First-principles data

Mg2GeSnO6 (Cc), +1.5% biaxial strain in the (100) plane / HSE / computed minimum direct band gap 3.961 eV
Rb2AgInCl6 double perovskite (Fm-3m), lattice parameters set to Cs2AgInCl6 values / GGA-PBE / computed minimum direct band gap 0.904 eV
trigonal InAlN$_{2}$ (P3m1, No. 156), using the GaAlN$_{2}$ cell parameters / PBEsol0 / computed minimum direct band gap 3.314 eV; vs experimental value: Al0.5In0.5N (alloy, wurtzite, P63mc): optical gap = 2.56 eV (film, sputtered on sapphire, degenerate n-type 10^20-10^21 cm-3, Burstein-Moss shifted)
Zn6SeTe5 (P3m1), +2% uniaxial strain along [1-100] / vdW-DF-cx / computed minimum direct band gap 0.888 eV
trigonal Ge$_{9}$Si$_{7}$ (P3m1, No. 156) / HSE06@PBE (remark: doubtful: the step to a band edge, which was taken from another method's bands, may not hold here) / computed minimum direct band gap 0.937 eV
stibiocolumbite (SbNbO$_{4}$), under biaxial strain of +1% in the (001) plane, other dimensions fixed / DFT-LDA / computed minimum direct band gap 2.761 eV; vs experimental value: unstrained SbNbO4 (Pna21): band gap = 3.1 eV (powder)
orthorhombic Cu$_{3}$NbSe$_{2}$S$_{2}$ (Cmm2, No. 35), -1% equibiaxial strain in (001) / GGA-PBE / computed minimum direct band gap 1.905 eV
Na2ClBr (R-3m), +2% biaxial strain in the (10-10) plane / GLLB-SC / computed minimum direct band gap 7.827 eV